PET-OMat-S (machine-learned potential) gives rock-salt HgTe (Fm-3m) a heat of formation of 0.0 eV per atom. As measured, HgTe (F-43m) has a formation enthalpy of -7.6 kcal/mol, or -0.165 eV/atom (298 K).